Computed values

crystal & system & functional & remark & result \\
\hline
Zr substituting for Hf at the 180° domain wall on (100) in ferroelectric orthorhombic (Pca2_1) Hf$_{0.5}$Zr$_{0.5}$O$_{2}$ & with the tetragonal pattern reversed and the polar layers in register, cations ordered in planes that alternate along c, charge 0, defect at (0, 0, 0) of the non-polar parent's cell, one defect per 51 Å² of wall & LDA on r2SCAN+rVV10 geometries & not checked against measurements & E$_{b}$ to the domain wall (positive if attractive) 0.027 eV; unsigned energy difference of the defect between the two domains 0.000 eV \\
Sc_Al–Sc_Al pair at the 180° (10-10) domain wall in wurtzite AlN & zigzag inversion domain boundary IDB*, charge state 0, defect at fractional coordinates (0.333, 0.667, 0) and (-0.667, -0.333, 0) of the non-polar parent cell, one defect per 93 Å² of wall & LDA on r2SCAN+rVV10 geometries & not checked against measurements & E$_{b}$ to the domain wall (positive if attractive) 0.079 eV; unsigned energy difference of the defect between the two domains 0.000 eV \\
La in place of Al at the 180° domain wall on (10-10) in wurtzite AlN & the zigzag inversion boundary IDB*, charge 0, one defect per 93 Å² of wall & LDA on r2SCAN+rVV10 geometries & not checked against measurements; a deeper place may be missing & E$_{b}$ to the domain wall (positive if attractive) 0.044 eV \\
O vacancy at the 180° domain wall on (010) in polar orthorhombic (Pca2₁) ZrO$_{2}$ & +2 charge state, 3-coordinated O site, defect position (0.25, 0.75, 0.25) in the nonpolar parent cell, 1 defect/54 Å² of wall, tetragonal mode changing sign across the wall with polar layers in register, local Pbca structure & LDA on r2SCAN+rVV10 geometries & not checked against measurements; uncorrected for its images' field, which can attract the wall & E$_{b}$ to the domain wall (positive if attractive) -0.006 eV; unsigned energy difference of the defect between the two domains 0.001 eV \\
Ti in place of Al at the 180° domain wall on (21-30) in wurtzite AlN & an IDB* with a kink every 2½ cells, whose step moves those kinks, charge +1, one defect per 82 Å² of wall & LDA on r2SCAN+rVV10 geometries & not checked against measurements; uncorrected for its images' field, which can attract the wall & E$_{b}$ to the domain wall (positive if attractive) 0.097 eV; unsigned energy difference of the defect between the two domains 0.000 eV \\
Al in place of Zn at the 180° domain wall on (11-20) in wurtzite ZnO & the armchair inversion boundary, charge +1, one defect per 116 Å² of wall & PBEsol on r2SCAN+rVV10 geometries & not checked against measurements; uncorrected for its images' field, which can attract the wall & E$_{b}$ to the domain wall (positive if attractive) 0.049 eV; unsigned energy difference of the defect between the two domains 0.000 eV \\
Mg dopant on the Al sublattice at the (21-30)-plane 180° domain wall in wurtzite AlN & IDB* inversion boundary, one kink per 2½ unit cells, kink-migration step, biaxial strain of +4% ⊥ P, defect charge q = -1, one defect per 83 Å² of boundary & HSE06 on r2SCAN+rVV10 geometries & not checked against measurements; uncorrected for its images' field, which can attract the wall & E$_{b}$ to the domain wall (positive if attractive) 0.123 eV; unsigned energy difference of the defect between the two domains 0.000 eV \\